[SevenNet-0 (machine-learned potential)] La2NiAuGe4 (#38): energy of formation = -0.76 eV per atom
[PBEsol] Nb3PtO8 (#8): energy of formation = -2.14 eV per atom
[PET-MAD-S 1.6 (machine-learned potential)] BaAgPb6 (#123): energy of formation = -0.19 eV per atom
[PBEsol] Sn3Ge5Pb6 (#8): energy of formation = 0.21 eV per atom
[PET-MAD-S 1.6 (machine-learned potential)] BaCdNH (#186): energy of formation = -0.27 eV per atom
[PET-OMat-S (machine-learned potential)] Cu2CdPbS3Te (Cm): energy of formation = -0.27 eV per atom
[PBEsol] Al3GaS4Te2 (Cm): energy of formation = -0.69 eV per atom
[SevenNet-0 (machine-learned potential)] TlBiSTe (#160): energy of formation = -0.38 eV per atom